Simulation summary

the reaction CHCHC(O)CHC* → CCHC(O)CHC* + H* on Ru(0001) by rev-vdW-DF2 → C-H distance in the transition state (breaking bond) 1.60 Å, magnitude of the transition state's imaginary frequency (rigid slab) 802 cm-1, net Bader charge on the adsorbate in the transition state -1.33 e, zero-point correction to the forward barrier -0.11 eV
scission of CH2CHCH2* into CH2CCH2* and H* on the (100) face of the δ phase of Ni2Si terminated by Ni (axes b < a < c) by rev-vdW-DF2 → C-H distance in the transition state (breaking bond) 1.89 Å, magnitude of the transition state's imaginary frequency (rigid slab) 492 cm-1, net Bader charge on the adsorbate in the transition state -0.66 e, zero-point correction to the forward barrier -0.21 eV